{"formula": "GaAlAs2 (P-4m2) with Zn on 6.25% of the Al sites (6.8×10²⁰ cm⁻³)", "case": "ordered alloy, periodic array of neutral dopants, at the undoped r2SCAN lattice, no spin-orbit coupling", "xc": "TASK on r2SCAN geometries", "remark": "the same calculation in HSE06 missed its lab check", "computed change in E_g with doping (host-like valence edge to host-like conduction edge) [eV]": -0.061}
{"formula": "rutile TiO2", "sg": "P42/mnm", "case": "Cr on Ti's site, net spin 0 μB at charge +2 and 1 μB at charge +1", "xc": "r2SCAN + one-dimensional multiphonon theory with HSE06 coupling", "remark": "a lower electronic state was found; depends on the cell's size; the host also self-traps holes; other routes probably dominate; such values missed their lab check badly, and real capture can be far faster", "σ_p(T = 300 K) for direct multiphonon capture of a hole at a defect of charge +1 [cm²]": 1.5e-19}
{"formula": "oxidation of the Si–H bond in the silicon cluster model Si(SiH3)2(OH)–H by aqueous H2SO5", "case": "3 further explicit waters, etchant at 1 mol/L, its parts already together, multistep oxidation", "xc": "ωB97M-V/SMD//B3LYP-D4", "remark": "this method missed its lab check; the change with temperature is unreliable", "Gibbs energy of activation at 80 °C taken as the largest increase from the reactants or any preceding minimum [kJ mol⁻¹]": 129.4, "per-bond log10 TST rate (rate in s⁻¹) for 1 M preassociated etchant at T = 80 °C": -6.3, "Gibbs energy of activation at 130 °C taken as the largest increase from the reactants or any preceding minimum [kJ mol⁻¹]": 138.5, "per-bond log10 TST rate (rate in s⁻¹) for 1 M preassociated etchant at T = 130 °C": -5.0}
{"formula": "step Rh(acac)3* → Rh(acac)2* + acac* on the (111) face of rhodium precovered by 3.2 C2H5 adsorbates per nm²", "case": "1.57 nm² cell, acac: acetylacetonate", "xc": "harmonic transition-state theory on optB88-vdW//rev-vdW-DF2", "remark": "the same calculation in rev-vdW-DF2 missed its lab check on clean surfaces' barriers; any barrier to entering the layer is left out; DFT didn't follow the whole path; may be too fast, as any rise to the separated fragments isn't counted", "log₁₀ of the reaction probability per gas-surface collision at 300 °C, without blocking by the layer": -7.0}
{"formula": "Ni2Si", "sg": "Pnma, no. 62", "case": "solute Al atoms, rich limits set by the pure elements or spontaneous vacancies, ignoring other compounds", "xc": "PBEsol on r2SCAN geometries", "remark": "the same calculation in r2SCAN missed its lab check", "Ni-rich equilibrium activation enthalpy of diffusion via V_Ni, with its most stable site as the zero of energy [eV]": 5.00, "equilibrium E_a for Ni-vacancy-assisted diffusion from the ground-state site, Si-rich [eV]": 1.50}
{"formula": "the fcc Rh(111) / about 10 Å of melt-quenched W2N / fcc Rh(111) junction", "case": "the lowest in energy of 3 small samples, listed from the bottom up, close-packed rows parallel, the two leads aligned", "xc": "LAK + Landauer transport", "remark": "the same calculation in r2SCAN missed its lab check on sharp joins of pure metals; a learned potential made the glass", "resistance-area product [fΩ m²]": 2.89, "average probability of electron reflection [%]": 86.6, "G/A (Landauer) [×10¹⁵ S/m²]": 0.3000}
{"formula": "initially bare m-WO3(001) after substitution of 5.5 O/nm² by 2 F per O removed", "case": "1.08 nm² cell", "xc": "r2SCAN+rVV10", "remark": "a rebuilt layer, which a real surface needn't reach", "mean Bader charge before modification of surface W bonded to 2 F of the added atoms [e]": 3.12, "q_W from Bader analysis, averaged over surface W with 2 bonded added F, after modification [e]": 3.22, "initial mean bond distance to back-bonded O neighbours, intact bonds, for surface W that takes up 2 added F [Å]": 1.899, "mean bond distance from surface W carrying 2 added F to its back-bonded O neighbors, intact bonds, after modification [Å]": 1.895}
{"formula": "the gas-phase silylation Cu(acac)2 + SiHCl3 → Cu(SiCl3)(acac) + Hacac", "case": "Hacac: acetylacetone (enol), acac: acetylacetonate", "xc": "PW6B95-D3(BJ)//ωB97X-D3(BJ)", "remark": "not checked against measurements", "ΔH_r(T = 298 K) [kJ mol⁻¹]": 102.2}
{"formula": "wurtzite AlN", "sg": "P63mc", "case": "Ge on Al's site next to Mg on Al's site, charge -1, spin 1/2, about C1 symmetry, nucleus: Al with 4 N at 1.86 to 1.91 Å, 3.15 Å from the atom with the most spin", "xc": "HSE06", "remark": "this charge is never the stable one; rough, as it's sensitive to the k-mesh; the isotropic part lacks core polarization", "a_iso(²⁷Al) [MHz]": 10.9, "²⁷Al dipolar hyperfine coupling b (A_∥ = a_iso + 2b) [MHz]": 1.26}
{"formula": "Si2N2O", "sg": "Cmc21, no. 36", "case": "point defect Co_Si, charge -2, spin 3/2, about C1 symmetry, nucleus: Si with 1 O at 1.56 Å and 3 N at 1.74 to 1.75 Å, 3.13 Å from the atom with the most spin", "xc": "HSE06", "remark": "the isotropic part lacks core polarization", "²⁹Si A-tensor principal component of least magnitude [MHz]": -3.91, "intermediate-magnitude principal value of the ²⁹Si hyperfine tensor [MHz]": -4.18, "largest-magnitude principal value of the ²⁹Si hyperfine tensor [MHz]": -5.76}
{"formula": "β-Si3N4", "sg": "P63/m, no. 176", "case": "C_Si–Hf_Si complex, charge -3, spin 1/2, about C1 symmetry, nucleus: N with 1 C at 1.42 Å and 2 Si at 1.70 to 1.72 Å, 1.42 Å from the atom with the most spin", "xc": "r2SCAN on HSE06 geometries", "¹⁴N quadrupole coupling constant e²qQ/h [MHz]": -2.77, "Voronoi atomic spin population ρ [electrons]": 0.046}
{"formula": "the gas-phase dissociative ionization e⁻ + MgCp(SiMe3) → Mg(SiMe3)⁺ + Cp + 2 e⁻", "xc": "B2GP-PLYP-D3(BJ)//ωB97X-D3(BJ)", "remark": "not checked against measurements", "thermochemical threshold E_th(0 K) [eV]": 9.36}
{"formula": "zinc-blende ZnS", "case": "point defect Ti_Zn, net spin 1 μB at charge +1 and 2 μB at charge 0", "xc": "HSE06 + one-dimensional multiphonon theory", "remark": "other routes probably dominate; such values missed their lab check badly, and real capture can be far faster", "direct multiphonon electron capture cross-section at room temperature, charge state +1 [cm²]": 1.9e-24, "direct multiphonon electron capture cross-section at 450 K, charge state +1 [cm²]": 8.2e-23, "direct multiphonon rate coefficient for electron capture at room temperature into the defect with initial charge q = +1 [cm³/s]": 4.9e-17}
{"formula": "an extra F atom in amorphous Mo2C", "case": "in one cell, at the most stable site, with nearby atoms Mo 2.12, Mo 2.13, Mo 2.17, Mo 2.30 Å away", "xc": "r²SCAN", "remark": "a most stable site has a host atom moved to another place, and a lower one may have been missed; a learned potential made the glass", "F Bader charge [e]": -0.79, "approximate partial molar volume of fluorine (per atom) [Å^3]": 8.9, "displacement of the most displaced host atom (C) [Å]": 4.79}
{"formula": "HfZrO4", "sg": "Pc", "case": "N on O's site next to Ti on Hf's site, polar orthorhombic phase, Hf and Zr in alternate (001) planes, charge +1, at a 3-fold site of O, C1 symmetry", "xc": "RPBE at r2SCAN's lattice", "N–O bond length at the defect [Å]": 1.514}
{"formula": "sapphire (Al2O3)", "case": "Mg_Al–Cu_i complex, charge -1, spin 1/2, about C3 symmetry, nucleus: Cu with 2 Al at 2.12 to 2.35 Å and 6 O at 2.14 to 2.18 Å, part of the defect, 2.12 Å from the atom with the most spin", "xc": "DD-PBE0 on HSE06 geometries", "remark": "transition-metal guests' couplings missed their lab check; this charge is never the stable one", "⁶³Cu isotropic hyperfine constant [MHz]": 2229, "anisotropic part (A∥ − A_iso)/2 of the ⁶³Cu hyperfine interaction [MHz]": 85.0}
{"formula": "scission of SiH3N(CH3)2* into N(CH3)2* and SiH3* on Si-terminated TiSi2 (111) in the C54 structure, precovered with 8.8 Br atoms per nm²", "case": "1.36 nm² cell", "xc": "harmonic transition-state theory on optB88-vdW//rev-vdW-DF2", "remark": "the same calculation in rev-vdW-DF2 missed its lab check on clean surfaces' barriers; the surface itself rearranges; an adsorbed state may be short-lived; it may split as it lands; the layer has a lower arrangement that the search missed; the layer rearranges into a higher form than its reference, and a lower one may exist; the search may have missed a lower arrangement of the layer; may include a further rebuilding of the surface; the layer is metastable; only an estimate, as no saddle converged; may be too fast, as any rise to the separated fragments isn't counted", "lg(k_fwd/s⁻¹) at 200 °C": -15.2, "lg(k_fwd/s⁻¹) at 300 °C": -10.9, "lg(k_fwd/s⁻¹) at 400 °C": -7.8}
{"formula": "one Zr-for-Si substitution 1.9 Å deep in TaSi2(10-12) with Si termination", "case": "Zr relaxes off the site", "xc": "r2SCAN+rVV10 on rescaled rev-vdW-DF2 geometries", "remark": "the same calculation in rev-vdW-DF2 missed its lab check on pure metals; a host atom moved far off its site", "energy to replace one silicon atom with zirconium using the elemental solids as reservoirs [eV]": 1.97, "solute segregation energy (zero at the corresponding site 4.2 Å deep, negative where this site is more stable) [eV]": 0.11}
{"formula": "silicon vacancy close to the Si(111)/SiO2 interface", "case": "7.8 Å into the Si from interface 2, at a site bonded to 4 Si, Fermi level at the VBM of Si, against Si", "xc": "HISS", "remark": "one site in one model; a nearby site is lower; a lower state of another sort isn't counted; not checked against measurements", "ΔH_f (q = 0) [eV]": 4.64, "ΔH_f (q = -1) [eV]": 5.62}
{"formula": "In-Ga-O in the amorphous phase (In:Ga at. ratio 3:1)", "case": "O atom (bonded to 3 In and 1 Ga at 1.90 to 2.34 Å), defect-free, quenched sample 6", "xc": "LAK on r2SCAN geometries", "remark": "such values missed their lab check; a learned potential made the glass", "¹⁷O C_Q [MHz]": 1.90}
{"formula": "Mo(110) (clean)", "case": "band of the symmetric C-H stretch of CH3 bonded to Al (one mode per cell) at the reacting site after the step AlMe3 → AlMe2* + Me*, 1.1 nm² cell", "xc": "rev-vdW-DF2", "remark": "such values missed their lab check in r2SCAN+rVV10; the product may have lower forms", "harmonic wavenumber [cm⁻¹]": 2919}
{"formula": "Ge(100)-(2×1) slab fully I-capped at the dimers, one I per dimer atom", "case": "etch step (*Ge)2(*GeI)GeI + HF(g) → (*Ge)2GeIF + *GeHI (HF breaking the Ge-Ge dimer bond), 1.28 nm² cell", "xc": "transition-state theory on RPBE//r2SCAN+rVV10", "remark": "r2SCAN+rVV10 missed its lab check on barriers; a lower path may exist", "lg(r/s⁻¹) per free surface site at 25 °C, starting from the gas at a pressure of 1 Torr": -37.2, "lg(r/s⁻¹) per free surface site at 250 °C, starting from the gas at a pressure of 1 Torr": -20.0, "lg(r/s⁻¹) per free surface site at 600 °C, starting from the gas at a pressure of 1 Torr": -10.7}
{"formula": "BN", "sg": "F-43m, no. 216", "case": "knocked-on boron atom, bonded to 4 N, 184-atom cell at 0 K, kicked along [-1 0.15 0.55], 46° from pointing at a bonded neighbour, on a line that passes 0.7 Å from the N atom 2.9 Å ahead, one trajectory after a recoil of 97.2 eV", "xc": "PBEsol on r2SCAN geometries", "remark": "not checked against measurements", "stored energy of the relaxed damage [eV]": 14.86}
{"formula": "near-interfacial oxygen vacancy in the HfO2/GaAs(110) system", "case": "0.0 Å into the GaAs from interface 1, the upper (110) face of GaAs against HfO2, total charge +1, reaction: H in the O vacancy → the vacancy + H on a nearby anion", "xc": "r²SCAN", "remark": "one path at one site in one model; only H's modes are counted; not checked against measurements", "zero-point energy of the transition state minus that of the reactant state, with hydrogen [eV]": -0.049, "ZPE correction to the forward barrier (D) [eV]": -0.035, "zero-point energy correction to the reverse barrier for hydrogen [eV]": -0.185, "ZPVE correction to the reverse reaction barrier with D [eV]": -0.131, "zero-point energy correction to the reaction energy, with hydrogen [eV]": 0.136, "reaction ZPE change, products minus reactants, with D [eV]": 0.096}
{"formula": "wurtzite CdSe, space group P6₃mc (No. 186), doped with In at 2.78% of the Cd sites (4.9×10^20 cm^-3)", "case": "periodic array of neutral dopants, at the undoped r2SCAN+rVV10 lattice, no spin-orbit coupling", "xc": "LAK on r2SCAN geometries", "remark": "not checked against measurements", "computed bandgap of the undoped material [eV]": 1.469}
{"formula": "(0001)-oriented wurtzite-phase ZnO, surface-hydroxylated to 5.6 bridging OH groups/nm²", "case": "F atom (in ClF2; bonded to Cl; accepting an H bond from O) of reacted ClF3 (split into ClF2 (on O and Zn) and F (on Zn)), coverage 0.92 per nm²", "xc": "r2SCAN ΔSCF on r2SCAN+rVV10 geometries", "remark": "not checked against measurements; the slab has an unscreened polarization field; other products may be lower; less sure, as electrons probably drifted into a level that the hole pulls down", "ΔBE F 1s vs. gaseous ClF3 reference averaged over 3 F atoms bonded to Cl [eV]": -5.13, "final-state (screening) contribution to the F 1s binding-energy shift relative to F bonded to Cl in gaseous ClF3, averaged over 3 such atoms [eV]": -2.23}
{"formula": "amorphous multicomponent oxide with In, Ga and Zn cations in a mole ratio of 4:1:1", "case": "O atom (bonded to 2 In and 1 Zn; 2.99 Å from the defect) at an O vacancy (charge +2; the missing O was bonded to 2 In and 1 Ga; nearest metals In at 2.0 Å, Ga at 2.1 Å, In at 2.7 Å, Zn at 3.1 Å and Ga at 3.1 Å)", "xc": "r²SCAN", "remark": "not checked against measurements; a learned potential made the glass; without the cell's charged background, about 0.2 eV higher per unit of positive charge; with the core hole its sign may differ", "initial-state O 1s core-level binding energy shift relative to the O average in the defect-free film [eV]": -0.22, "initial-state O 1s core-level binding energy shift relative to the same atom in the defect-free structure [eV]": -0.07}
{"formula": "gas-phase reaction Lu(OMe)3 → LuH(OMe)2 + HCHO", "xc": "transition-state theory on ωB97M(2)//PBE0-D3(BJ)", "remark": "not checked against measurements; the saddle lies below the separated products", "log10 of the high-pressure-limit unimolecular rate constant k∞ in s⁻¹ at 200 °C": -9.1, "log10 of the high-pressure-limit unimolecular rate constant k∞ in s⁻¹ at 300 °C": -4.2, "log10 of the high-pressure-limit unimolecular rate constant k∞ in s⁻¹ at 400 °C": -0.8}
{"formula": "zircon-type HfSiO4", "case": "point defect Bi_Hf, charge 0, spin 1/2, about D2d symmetry, nucleus: O with 1 Si at 1.63 Å, 1 Hf at 2.12 Å and 1 Bi at 2.35 Å, 2.35 Å from the atom with the most spin, mean of 4 alike", "xc": "HSE06", "smallest-magnitude principal value of the ¹⁷O hyperfine tensor [MHz]": -3.27, "intermediate-magnitude principal value of the ¹⁷O hyperfine tensor [MHz]": -3.30, "largest-magnitude principal value of the ¹⁷O hyperfine tensor [MHz]": -35.2, "core contribution to the ¹⁷O Fermi contact term [MHz]": 8.59}
{"formula": "Tm-doped antipolar orthorhombic Pbca HfO2 with 6.25% Tm on the cation sites and 1.56% charge-compensating O vacancies on the O sites", "case": "stress-free, one quasi-random Hf30Tm2O63 cell", "xc": "HSE06 on r2SCAN+rVV10 geometries", "remark": "not checked against measurements; 4f levels left out", "computed bandgap energy (counting any defect levels) [eV]": 5.4}
{"formula": "RhCl3 on Si-terminated MnP-type RhSi(011) (cell axes b < a < c) pre-covered with 8.2 I/nm²", "case": "1.58 nm² cell", "xc": "optB88-vdW//rev-vdW-DF2", "remark": "the same calculation in rev-vdW-DF2 missed its lab check on clean surfaces; the layer rearranges into a higher form than its reference, and a lower one may exist; an adsorbed state may be short-lived; it may split as it lands", "shift in adsorption energy vs. the clean surface (positive if weaker) [eV]": 2.16}
{"formula": "In-Zn-O in the amorphous phase (In:Zn at. ratio 1:2)", "case": "In atom (bonded to 5 O; 3.57 Å from the defect) at an O vacancy holding one H (charge -1; as H on metal; the missing O was bonded to 2 In and 2 Zn; nearest metals Zn at 1.9 Å, In at 2.1 Å, Zn at 2.4 Å, In at 2.5 Å and Zn at 2.9 Å)", "xc": "HSE06 on r2SCAN geometries", "remark": "such values missed their lab check, which had only other elements; a learned potential made the glass; it may ionize in a larger cell; metals trap two of the electrons, and in HSE06 such forms are almost never as stable as charge +1; includes a lasting rearrangement of the glass; the sign means little, as η is near 1", "QCC C_Q for In-115 [MHz]": 194}